rev-vdW-DF2 run on trigonal HfTeSe (P3m1) finished: formation energy = -1.07 eV/atom